Calculated properties

We ran learned potential, on a structure that it relaxed and DFT didn't on the (0001) surface of Mn2Co8Pt10B (space group R-3m) (slab: large) and found that its adsorption energy of H2O by a learned potential, on a structure that it relaxed and DFT didn't is -0.70 eV, its adsorption energy of NH3 by a learned potential, on a structure that it relaxed and DFT didn't is -1.46 eV and its adsorption energy of H2O less that of NH3 by a learned potential, on a structure that it relaxed and DFT didn't is 0.75 eV. When a (001) slab of CsW2O6F (space group No. 5) is calculated with learned potential, on a structure that it relaxed and DFT didn't, the adsorption energy of H2O by a learned potential, on a structure that it relaxed and DFT didn't is -0.66 eV. When the (001) surface of Ni9Au2O13 (space group Cm) (slab: large) is calculated with learned potential, on a structure that it relaxed and DFT didn't, the adsorption energy of H2O by a learned potential, on a structure that it relaxed and DFT didn't is -1.50 eV, the adsorption energy of NH3 by a learned potential, on a structure that it relaxed and DFT didn't is -2.26 eV and the adsorption energy of H2O less that of NH3 by a learned potential, on a structure that it relaxed and DFT didn't is 0.76 eV.